- perovskite (BaTiO3)_8 containing 2 Ba-site Bi and 2 Ti-site Sc, a single stress-free quasirandom cell with Cm symmetry, pseudocubic lattice constants a ≤ b ≤ c: PBEsol on r2SCAN+rVV10 geometries (remark: not checked against measurements) site-averaged aa component of the O Born effective charge tensor -2.97 e, mean Born charge of oxygen in the b direction -2.97 e, average dynamical effective charge of oxygen in the c direction -2.63 e
- NaTaO3 crystallized in a perovskite lattice, film orientation: (111), biaxial strain: +2%, SG: P21/c, axes: pseudocubic, a ≤ b ≤ c: PBEsol on r2SCAN+rVV10 geometries (remark: not checked against measurements) site-averaged aa component of the O Born effective charge tensor -3.16 e, mean Born charge of oxygen in the b direction -3.16 e, average dynamical effective charge of oxygen in the c direction -3.17 e
- rutile-type TiO2 with 4 Zn and 8 Sb substituted on the Ti sublattice per 12-formula-unit cell, most favorable arrangement found, cell and ions relaxed, space group P42/mnm, axes referred to ideal rutile, a ≤ b: PBEsol on r2SCAN+rVV10 geometries (remark: not checked against measurements) site-averaged aa component of the O Born effective charge tensor -2.00 e, mean Born charge of oxygen in the b direction -2.00 e, average dynamical effective charge of oxygen in the c direction -2.16 e
- perovskite (SrZrO3)_8 containing 1 Zr-site Zn and 2 Sr-site La, lowest-energy configuration found, zero stress, space group P1, pseudocubic axes with a ≤ b ≤ c: PBEsol on r2SCAN+rVV10 geometries (remark: not checked against measurements) site-averaged aa component of the O Born effective charge tensor -2.73 e, mean Born charge of oxygen in the b direction -2.77 e, average dynamical effective charge of oxygen in the c direction -2.76 e